DFT results

[r2SCAN+D4] BiNa₂CsBr₆ (space group R3, #146): static dielectric constant κ = 8.1
[GAM] HfSi2GeO8 (space group Cmm2): electron effective mass = 0.46 m_e